Computed values

Calculations on O vacancy near the amorphous Al2O3/amorphous SiO2 interface (0.6 Å from interface 1 in a-Al2O3, coordinated by 1 Al and 1 Si) with HSE06 (remark: one site in one model; shallow levels aren't counted; a lower structure may be missing) yield a stable charge state q at EF = EV (amorphous Al2O3) of 2 e and a charge state of lowest formation energy at the conduction band minimum of amorphous Al2O3 of 0.00 e.